Crystal; Space group; Functional; Remark; Formation enthalpy [eV/atom]; experimental value
monoclinic ordered Ta0.5Nb0.5W; P2/m; DFT-PBE; -; -0.06; -
trigonal HgAg5; P3m1; PBE+D3; -; 0.01; -
1T-titanium(IV) selenide; -; DFT-PBE; doubtful: it includes the strain energy of another functional's geometry; -1.10; -
trigonal AlGa2Sb3; P3m1; DFT (r2SCAN); -; -0.24; -
monoclinic Te2S; C2; PBE+D3(BJ); -; -0.03; -
monoclinic HgCd4MgS6; Cm; LAK; doubtful: it includes the strain energy of another functional's geometry; -0.91; -
monoclinic Al5As2PSb2; C2; MACE-MPA-0 (machine-learned potential); -; -0.36; -
CdZnO2; Cmmm; MACE-MPA-0 (machine-learned potential); -; -1.32; -
zinc monoxide; -; DFT-PBEsol; -; -1.47; formation enthalpy = -83.17 kcal/mol (wurtzite)
cubic Al3Ru4Ge; Im-3m; DFT-PBE; -; -0.57; -
monoclinic Ga4In4As7P; Pm; PET-OMAD-S+D3(BJ) (machine-learned potential); -; -0.19; -
Pb2SO5; C2/m; SevenNet-l3i5 (machine-learned potential); -; -1.40; formation enthalpy = -1182 kJ/mol (298 K)
orthorhombic dinickel silicide; Pnma; DFT-PBE; doubtful: it includes the strain energy of another functional's geometry; -0.51; formation enthalpy = -132 kJ/mol (anti-PbCl2 type, low-temperature form, 298 K)
pseudocubic cadmium indium selenide; -; DFT (r2SCAN); -; -0.73; -
NiRu3Si8; Pm-3m; DFT-PBEsol; -; -0.38; -
Ti2CoNiSi2; P21/m; DFT-PBE; -; -0.83; -